{"formula": "adsorbate-free Cu(100)", "case": "recoil ejection of Cu from the surface, PKA: outermost Cu, 8 Cu-Cu bonds to the surface, recoil energy 8.799 eV at polar angle 50° from the outward normal, random unblocked azimuth, 1.01 nm² cell, 0 K, single MD trajectory", "xc": "r²SCAN molecular dynamics", "remark": "may be off, as the trajectory didn't conserve energy well", "magnetic moment within the Cu's atomic spheres (at 128.06 fs) [μB]": 0.00, "magnetic moment within the Cu's atomic spheres (at 164.03 fs) [μB]": 0.26}